First-principles data

a bilayer of GaSe-type GaInS2 (S-Ga-In-S from the bottom) on SnS2 in AbC BccB stacking, sites lettered from the bottom, anions in capitals, strained to a common lattice; LDA (remark: not checked against measurements); VB edge position relative to E_vac on the upper side -6.653 eV; energy of the conduction band bottom with the top-side vacuum level set to zero -5.798 eV
amorphous Ga-Zn oxide (Ga:Zn = 1:2), Zn atom (bonded to 4 O; 3.65 Å from the defect) at an O vacancy holding one H (charge +1; as H on metal; the missing O was bonded to 1 Ga and 2 Zn; nearest metals Ga at 1.8 Å, Zn at 1.9 Å, Zn at 2.4 Å, Zn at 3.3 Å and Zn at 3.4 Å); r2SCAN (remark: not checked against measurements; a learned potential made the glass; without the cell's charged background, about 0.2 eV higher per unit of positive charge; with the core hole its sign may differ); initial-state Zn 1s core-level shift (CLS) from the mean Zn binding energy in the defect-free film -0.37 eV; defect-induced initial-state shift in the Zn 1s binding energy of the same atom 0.19 eV
low-cristobalite SiO₂(101) (single-silanol coverage: 4.9 nm⁻²), band of the Si-O stretch of O bonded to Mg and Si (the lower in wavenumber of 2 such; one mode per cell) at the reacting site before the step Mg-O-H* + Hf(NMe2)4 → Mg-O-Hf(NMe2)3* + HNMe2 (earlier: MgCp2 binds at O-H and loses Cp as CpH, then H2O replaces the grafted group's Cp with OH, releasing CpH), lateral cell size 1.6 nm²; PBEsol (remark: not checked against measurements; other bonds also changed, which the equation doesn't show); out-of-plane IR intensity per cell 49 km/mol
Mo₃Si in No. 223, Ca impurity, Δμ_i ≤ 0 and vacancy E_f ≥ 0 as the only bounds on the rich limits, no limits from other compounds; RPBE on r2SCAN geometries (remark: the same calculation in r2SCAN missed its lab check); equilibrium E_a for Mo-vacancy-assisted diffusion from the ground-state site, Mo-rich 4.40 eV; Si-rich equilibrium activation enthalpy of diffusion via V_Mo, with its most stable site as the zero of energy 3.99 eV
polar orthorhombic HfO₂ in No. 29, defect pair of an O-site vacancy and Mg incorporated on the Hf sublattice, charge +1, spin 1/2, on the O site with 3 Hf at a mean 2.10 Å, about C1 symmetry, nucleus: Hf with 7 O at 2.04 to 2.24 Å, 2.24 Å from the atom with the most spin; HSE06 (remark: this charge is never the stable one; the electron may be partly the host's own; the isotropic part lacks core polarization); ¹⁷⁷Hf A-tensor eigenvalue of smallest magnitude -14.5 MHz; ¹⁷⁷Hf HFC principal value A_ii (second largest in magnitude) -15.6 MHz; principal component of A(¹⁷⁷Hf) with the largest absolute value -16.9 MHz
a-InGaO (In:Ga = 1:2), O atom (bonded to 2 In and 1 Ga; 3.83 Å from the defect) at an O vacancy (charge +2; the missing O was bonded to 2 In and 2 Ga; nearest metals Ga at 2.3 Å, In at 2.4 Å, Ga at 2.4 Å, In at 2.4 Å and Ga at 3.3 Å); r2SCAN (remark: not checked against measurements; a learned potential made the glass; without the cell's charged background, about 0.2 eV higher per unit of positive charge; with the core hole its sign may differ); initial-state O 1s core-level shift (CLS) from the mean O binding energy in the defect-free film -0.10 eV; defect-induced initial-state shift in the O 1s binding energy of the same atom 0.25 eV
3C-SiC in No. 216, defect pair of P incorporated on the Si sublattice and B incorporated on the C sublattice, 3C polytype, charge +1, spin 1/2, about Cs symmetry, nucleus: Si with 3 C at 1.87 to 1.90 Å and 1 B at 2.01 Å, 2.01 Å from the atom with the most spin, mean of 2 alike; HSE06 (remark: probably depends on the cell's size; the isotropic part lacks core polarization); ²⁹Si a_iso -5.25 MHz; ²⁹Si dipolar hyperfine coupling T (A∥ = a_iso + 2T) -15.2 MHz
a-InGaO (In:Ga = 1:5), O atom (neighbours Ga at 1.86 Å (which has 4 O), Ga at 1.87 Å (5 O), In at 2.05 Å (5 O); 3.35 Å from the defect) at an O vacancy (charge 0; the missing O was bonded to 1 In and 2 Ga; nearest metals Ga at 1.3 Å, Ga at 1.4 Å, In at 2.6 Å, Ga at 3.3 Å and In at 3.7 Å); HSE06 on r2SCAN geometries (remark: such values missed their lab check; a learned potential made the glass); nuclear quadrupole coupling constant C_Q of ¹⁷O 6.13 MHz; EFG asymmetry parameter η 0.47